PBEsol+D3(BJ) run on Li2TeCl6 (#162), two-dimensional crystal, 3 monolayers finished: electron affinity = 4.3 eV